DFT results

orthorhombic Ir5Pt (Cmmm, No. 65) was studied in r²SCAN+SOC, where its D(E) averaged from about 0.2 eV below to about 0.2 eV above EF equals 0.963 states/eV per atom.
A sheet of ZrSnTe2S2 was studied in HSE12s (remark: doubtful: this k-mesh is coarse for a metal), where its work function equals 5.56 eV.
anticotunnite dilithium oxide was studied in HSE06 hybrid DFT, where its unit-cell parameter a equals 5.044 Å, its unit cell dimension b equals 3.086 Å, its length of lattice vector c equals 5.812 Å, its theoretical density equals 2.194 g/cm^3, its average distance from each atom to its closest neighbor equals 1.935 Å and its shortest nearest-neighbor distance equals 1.934 Å. In the lab, Li2O (cubic, Fm-3m) shows a density of 2.02 g/cm³ (298 K).
tetragonal TiNb2TaC4 (P4/mmm, No. 123) was studied in DFT (PBEsol), where its K0 equals 317 GPa.
Within HSE06 hybrid DFT, trigonal V2SnO6 (P-31m, No. 162) is found to have a maximum local spin moment of 0.967 Bohr magnetons.
monoclinic PtPdNi2Ge4 (Pm, No. 6) was studied in r2SCAN meta-GGA, where its unit-cell parameter a equals 5.514 Å, its unit cell dimension b equals 3.556 Å, its length of lattice vector c equals 6.048 Å, its theoretical density equals 9.933 g/cm^3, its average distance from each atom to its closest neighbor equals 2.394 Å and its conventional unit cell angle β equals 90.19 deg.
Within HSE12, a 2D form of monoclinic InGa5Se2S4 (Cm, No. 8) (1 layer) is found to have a calculated electronic band gap of 3.32 eV.
A Ge_Pt⁰ center (next to 3 Ge, 5 Pt and 2 Si) in monoclinic ordered Pt3Ge1.5Si0.5 (C2/m, No. 12) (30-atom cell) was studied in optB88-vdW, where its D(E) averaged from about 0.4 eV below to about 0.4 eV above EF equals 0.348 states/eV per atom.
A (001)-oriented surface of orthorhombic MnCo2 (Cmcm, No. 63) (5.8 Å film) was studied in PBEsol+DMFT, where its largest paramagnetic-state d-shell local moment at long times equals 2.645 Bohr magnetons and its instantaneous d-shell moment (maximum over sites) equals 3.117 Bohr magnetons.
Within HSEsol+SOC, the (100) surface of Ga2BAs2Sb (Imm2) (7.8 Å film) is found to have an ionization potential (IP) of 5.45 eV.
Ga substituting for Ti in Ba2TiO4 (P21/c) (1 in 4) was studied in PBEsol+U, where its total spin magnetic moment of the cell equals 0.999 Bohr magnetons and its maximum local spin moment equals 0.500 Bohr magnetons.
tetragonal HfPtPd2 (I4/mmm, No. 139) was studied in DFT (PBEsol), where its lowest q = 0 optical phonon frequency ν_opt (minus sign if imaginary) equals 118.6 cm⁻¹.